Calculated properties

Formula & Case & Theory & Remark & Hf 4f7/2 CLS relative to the substrate component [eV] \\
\hline
OH-terminated m-HfO₂(-111) (terminal OH: 2.3 nm⁻², bridging OH: 2.3 nm⁻²) & surface Hf atom (bonded to 6 O, and to O of the adsorbate; 1.9 Å below the adsorbate-free surface's top heavy atom) beside the adsorbed product of the step O-Hf(C5H5)(NMe2)2* + O3 → O-Hf(C5H5)(NMe2)(NMeCH2-OOOH)* (earlier: HfCp(NMe2)3 binds at O-H and loses NMe2 as HNMe2), adsorbate coverage of 0.76 per nm² & PBEsol ΔSCF on r2SCAN+rVV10 geometries & its lab check passed, but had no case like this; the product may have lower forms; less sure for a transition metal in a compound & 0.08 \\